Calculated properties

HSE06 hybrid DFT run on Fe2MoTe6 (iron molybdenum telluride) (space group C2/m) finished: theoretical E_g = 0.00 eV
DFT (PBEsol) run on La6UO12 (lanthanum uranium oxide) (space group R-3), +1.5% biaxial strain in the (0001) plane, other dimensions held finished: theoretical E_g = 2.06 eV
DFT (PBEsol) run on Nb-Ga-Al compound Nb6GaAl (space group P-6m2) finished: ΔE_f = -0.08 eV per atom
PET-MAD-S 1.6 (machine-learned potential) run on HgCdSeTe (space group P4/nmm) finished: elastic stiffness constant C44 = 17.95 GPa, Voigt-Reuss-Hill Poisson ratio ν_VRH = 0.303, v_L (polycrystal) = 3.141 km/s, v_t (polycrystal) = 1.669 km/s, elastic-constant Debye temperature T_D = 187.1 K
r2SCAN meta-GGA run on In2Cu2Te3S (space group C2), +0.8% uniaxial strain along [001] finished: mean atomic volume = 27.8 Å^3/atom
HSE06 hybrid DFT run on Lu2ScAlO6 (lutetium scandium aluminum oxide) (space group C2/m) finished: theoretical E_g = 5.56 eV
DFT-LDA run on beta-oxygen (O) finished: mean atomic volume = 14.0 Å^3/atom
r²SCAN+rVV10 run on Pd-Ni-Cu-Sn compound PdNi8CuSn2 (space group P3m1) finished: mean atomic volume = 12.3 Å^3/atom
DFT (PBEsol) run on Fe-Ni-In-Ga compound Fe4Ni2InGa (space group P-4m2) finished: ΔE_f = -0.05 eV per atom
r2SCAN meta-GGA run on Sc2FeSn4Ge2 (space group I4/mmm) finished: elastic stiffness constant C44 = 26.54 GPa, Voigt-Reuss-Hill Poisson ratio ν_VRH = 0.332, v_L (polycrystal) = 4.280 km/s, v_t (polycrystal) = 2.148 km/s, elastic-constant Debye temperature T_D = 259.1 K
PET-OMAD-S+D3(BJ) (machine-learned potential) run on Lu2GeBr2 (space group P-3m1) finished: ΔE_f = -1.46 eV per atom
DFT (PBEsol) run on Ni3GeSi2 (space group Pmm2), +6.75% shear strain between [001] and [100] finished: density of states within about 0.4 eV of the Fermi energy = 0.304 states/eV per atom, strain-induced change in total energy = 18.92 meV atom⁻¹, shearing stress = 7.441 GPa
r²SCAN+D3(BJ) run on NbSn3SSe7 (space group P3m1) finished: ΔE_f = -0.56 eV per atom
DFT (PBEsol) run on Ni-Ru compound Ni2Ru3 (space group Immm) finished: lowest zone-center optical phonon frequency (negative if imaginary) = 128.6 cm⁻¹
DFT (PBEsol) run on Li14P2N6O3 (space group P-3), +2.4% biaxial strain in the (0001) plane finished: CBM effective mass = 0.61 m0
LAK run on Sr3Sc2O7 (space group I4/mmm) finished: density of states within about 0.4 eV of the Fermi energy = 0.921 states/eV per atom